Relaxed structures from a DFT study of anatase TiO2 with 1 La for Ti and 1 interstitial Li in 16 formula units; lowest arrangement found, stress-free

They can include metastable forms, forms that only their symmetry keeps from distorting, and reference structures, such as a clean host or a free molecule. Many lattices were held, and may come from another functional. Learned potentials proposed many of the starting structures, and made any amorphous part.

A crystal, started in the anatase structure (1 La, 1 Li, 32 O and 15 Ti atoms), loosely relaxed in PBEsol with the lattice free:
49
Lattice="7.6027 0.0003 -0.0206 0.0002 7.5825 -0.0116 -0.0263 -0.0164 9.9813" pbc="T T T"
Ti 0.011 7.565 0.013
Ti 3.891 7.563 0.005
Ti 0.15 3.773 0.139
Ti 4.066 3.77 0.118
O 5.782 3.755 0.125
O 0.04 1.839 0.497
O 3.87 1.841 0.48
O 0.024 5.702 0.49
O 3.886 5.7 0.473
O 3.731 7.563 2.039
O 0.017 3.774 2.128
O 3.855 3.774 2.119
O 0.106 7.563 2.058
Ti 3.859 5.645 2.44
Ti 7.551 5.651 2.44
Ti 3.848 1.921 2.453
Ti 7.558 1.913 2.452
Li 1.921 7.554 2.655
O 1.926 1.894 2.775
O 1.926 5.637 2.775
O 5.72 1.805 2.873
O 5.72 5.747 2.863
O 3.867 1.9 4.442
O 7.588 1.888 4.426
O 3.871 5.625 4.429
O 7.584 5.638 4.414
O 1.933 7.543 4.601
Ti 1.927 5.564 4.745
Ti 1.927 1.709 4.755
Ti 5.725 1.828 4.914
Ti 5.725 5.69 4.914
O 1.923 3.773 5.096
O 5.745 3.761 5.401
O 5.722 7.554 5.388
O 1.919 1.518 6.712
O 1.92 5.963 6.667
O 5.737 1.833 6.934
O 5.738 5.69 6.921
Ti 5.751 3.76 7.317
La 1.944 3.739 7.433
Ti 5.726 7.551 7.451
Ti 1.923 7.527 7.608
O -0.005 7.539 7.993
O 3.85 7.539 7.98
O 4.125 3.77 8.138
O 7.37 3.767 8.172
O 1.924 7.53 9.533
O 5.726 7.554 9.508
O 1.907 3.756 9.782

A crystal, started in the anatase structure (1 La, 1 Li, 32 O and 15 Ti atoms), loosely relaxed in PBEsol with the lattice free:
49
Lattice="7.6365 0.004 -0.0168 0.0039 7.5631 -0.0161 -0.0209 -0.0226 9.9146" pbc="T T T"
Ti 3.861 0.01 0.02
Ti 7.596 0.017 0.016
Ti 0.105 3.802 0.115
Ti 3.989 3.792 0.081
O 3.823 1.869 0.472
O 7.628 1.869 0.475
O 3.902 5.699 0.476
O 7.569 5.706 0.477
O 0.059 0.007 2.074
O 3.712 0.007 2.055
O 3.921 3.79 2.083
O 7.521 3.795 2.085
Ti 3.855 5.657 2.448
Ti 3.836 1.94 2.456
Ti 7.532 1.939 2.457
Ti 7.522 5.666 2.452
Li 1.89 7.555 2.58
O 1.894 1.937 2.741
O 1.899 5.617 2.735
O 5.701 1.814 2.885
O 5.705 5.787 2.877
O 3.843 1.927 4.434
O 7.574 1.921 4.424
O 3.854 5.63 4.426
O 7.571 5.642 4.416
O 1.899 7.535 4.515
Ti 1.891 1.714 4.702
Ti 1.897 5.568 4.696
Ti 5.706 1.892 4.94
Ti 5.711 5.681 4.95
O 1.89 3.774 5.02
O 5.706 0.022 5.43
O 5.724 3.787 5.454
O 1.888 5.967 6.612
O 1.885 1.489 6.654
O 5.717 5.711 6.939
O 5.706 1.898 6.985
La 1.892 3.711 7.336
Ti 5.705 0.002 7.452
Ti 5.718 3.785 7.472
Ti 1.888 7.501 7.576
O 3.815 -0.014 7.961
O 7.592 -0.008 7.954
O 3.984 3.937 8.068
O 7.447 3.925 8.099
O 5.705 0.005 9.494
O 1.889 7.496 9.508
O 5.72 3.64 9.697
O 1.876 3.743 9.745

A crystal, started in the anatase structure (1 La, 1 Li, 32 O and 15 Ti atoms), relaxed in PBEsol with the lattice free:
49
Lattice="7.5938 -0.0003 -0.0141 -0.0003 7.6448 0.0073 -0.0181 0.0098 9.8955" pbc="T T T"
Ti 3.793 3.819 0.019
La 7.565 7.617 0.01
Ti 3.772 -0.001 0.137
O 3.784 1.936 0.515
O 3.783 5.707 0.514
O 0.006 2.169 0.726
O 0.007 5.431 0.71
O 3.799 3.822 2.043
O 3.782 7.644 2.055
O -0.002 0.034 2.432
Ti 3.798 1.938 2.503
Ti 3.797 5.695 2.504
Ti 0.002 1.874 2.649
O 7.582 3.793 2.666
Ti -0.002 5.514 2.666
O 1.94 1.937 2.986
O 5.65 1.927 2.974
O 1.934 5.709 2.985
O 5.655 5.718 2.973
O 3.8 5.744 4.548
O -0.001 1.896 4.629
O 3.8 1.919 4.552
O -0.002 5.75 4.639
Li -0.009 7.638 4.634
Ti 1.959 1.981 4.963
Ti 5.665 1.98 4.96
Ti 1.959 5.705 4.965
Ti 5.664 5.708 4.963
O 5.771 0.006 5.244
O 1.806 0.007 5.253
O 1.926 3.834 5.365
O 5.676 3.833 5.362
O 1.886 1.961 6.921
O 5.66 1.959 6.918
O 1.883 5.7 6.928
O 5.663 5.702 6.925
Ti 1.796 0.012 7.231
Ti 5.468 0.01 7.214
O 3.75 7.65 7.157
Ti 1.91 3.833 7.394
Ti 5.634 3.831 7.388
O 0.002 0.008 7.561
O 3.776 3.833 7.858
O 7.573 3.823 7.857
O 2.15 0.013 9.16
O 5.358 0.014 9.179
O 1.907 3.82 9.399
O 5.648 3.82 9.397
Ti 7.574 3.812 9.767

A crystal, started in the anatase structure (1 La, 1 Li, 32 O and 15 Ti atoms), relaxed in r2SCAN+rVV10 with the lattice free:
49
Lattice="7.6011 -0.0004 -0.0128 -0.0004 7.6523 0.0059 -0.0165 0.0081 9.8889" pbc="T T T"
Ti 3.796 3.822 0.019
La 7.563 7.616 0.013
Ti 3.769 0 0.137
O 3.786 1.938 0.513
O 3.785 5.712 0.512
O 0.008 2.171 0.726
O 0.01 5.425 0.714
O 3.806 3.825 2.045
O 3.785 7.651 2.057
O 0.002 0.032 2.451
Ti 3.805 1.94 2.502
Ti 3.803 5.7 2.503
Ti 0.006 1.878 2.65
O 7.589 3.794 2.681
Ti 0.002 5.514 2.67
O 1.944 1.943 2.981
O 5.658 1.93 2.969
O 1.938 5.709 2.981
O 5.663 5.722 2.967
O 3.805 5.752 4.548
O 0 1.893 4.631
O 3.806 1.918 4.551
O -0.001 5.757 4.64
Li -0.008 7.644 4.624
Ti 1.964 1.984 4.959
Ti 5.673 1.984 4.956
Ti 1.965 5.712 4.962
Ti 5.672 5.713 4.96
O 1.804 0.006 5.245
O 5.78 0.006 5.236
O 1.932 3.838 5.358
O 5.682 3.837 5.354
O 1.891 1.964 6.918
O 5.665 1.961 6.915
O 1.887 5.706 6.925
O 5.669 5.708 6.922
O 3.753 0.005 7.131
Ti 1.797 0.014 7.225
Ti 5.469 0.011 7.205
Ti 1.913 3.838 7.388
Ti 5.64 3.836 7.383
O 0.001 0.009 7.542
O 3.781 3.838 7.848
O 7.582 3.826 7.847
O 2.152 0.012 9.154
O 5.353 0.013 9.169
O 1.91 3.82 9.394
O 5.655 3.82 9.393
Ti 7.584 3.808 9.76

A crystal, started in the anatase structure (1 La, 1 Li, 32 O and 15 Ti atoms), relaxed in LDA with the lattice free:
49
Lattice="7.53 -0.0007 -0.0127 -0.0006 7.5816 0.0059 -0.0164 0.008 9.8098" pbc="T T T"
Ti 3.762 3.788 0.02
La 7.493 7.552 0.008
Ti 3.734 0 0.137
O 3.75 1.918 0.507
O 3.749 5.662 0.506
O 0.012 2.142 0.719
O 0.014 5.392 0.705
O 3.772 3.791 2.028
O 3.748 7.581 2.044
O 0 0.02 2.424
Ti 3.768 1.922 2.483
Ti 3.766 5.652 2.485
Ti 0.005 1.87 2.626
O 7.512 3.76 2.63
Ti 0 5.488 2.64
O 5.608 1.908 2.946
O 5.611 5.673 2.945
O 1.922 1.925 2.957
O 1.917 5.657 2.957
O 3.769 1.898 4.512
O 3.769 5.698 4.509
O 0.001 1.88 4.594
O 0 5.701 4.601
Li -0.008 7.574 4.571
Ti 1.938 1.958 4.921
Ti 5.619 1.956 4.917
Ti 1.938 5.655 4.924
Ti 5.618 5.656 4.921
O 1.786 0.006 5.2
O 5.729 0.005 5.193
O 1.91 3.8 5.32
O 5.632 3.8 5.316
O 1.871 1.942 6.866
O 5.613 1.94 6.863
O 1.865 5.653 6.872
O 5.618 5.655 6.869
O 3.714 7.583 7.087
Ti 1.788 0.01 7.167
Ti 5.435 0.008 7.151
Ti 1.894 3.799 7.332
Ti 5.594 3.798 7.325
O -0.011 0.006 7.487
O 3.747 3.802 7.794
O 7.511 3.789 7.789
O 2.126 0.013 9.078
O 5.308 0.013 9.095
O 1.89 3.786 9.324
O 5.607 3.787 9.324
Ti -0.016 3.777 9.705
